Calculated properties

Task: estimate the r²SCAN result for LiF (I41md).
Answer: high-frequency dielectric constant ε∞ 1.69
Experiment gives LiF (Fm-3m) an electronic permittivity of 1.92 (square of refractive index).